HSE gives an O vacancy near the interface of orthorhombic HfO₂(100) on amorphous Al₂O₃ (layer: amorphous Al₂O₃, distance from interface 2: 0.1 Å, bonded atoms: 2 Al + 2 Hf) (remark: one site in one model; shallow levels aren't counted; a lower structure may be missing) a stable charge with the Fermi level at the VBM of orthorhombic HfO2 of 2 e and a stable charge with the Fermi level at the CBM of orthorhombic HfO2 of -2 e. TASK gives near-interface H interstitial in the o-HfO₂(100)/a-SiO₂ stack (1.0 Å from interface 2 in a-SiO₂, bonded to 1 O for q = +1 and to 1 Hf + 1 Si for q = -1) (remark: one site in one model; shallow levels aren't counted) a stable charge with the Fermi level at the VBM of orthorhombic HfO2 of 1 e and a stable charge with the Fermi level at the CBM of orthorhombic HfO2 of -1 e.